We ran r²SCAN on Al4CuIrNi2 (R-3m) and found that its E_form is -0.66 eV/atom.

We ran GGA-PBEsol on Cd3Hg3Se5Te (C2/m) and found that its E_form is -0.25 eV/atom.

We ran TM on Cu2Ge (P-62m) (remark: doubtful: it includes the strain energy of another functional's geometry) and found that its E_form is 0.12 eV/atom.

When Ni5GaP (P4/mmm) is calculated with SevenNet-l3i5 (machine-learned potential), the E_form is -0.43 eV/atom.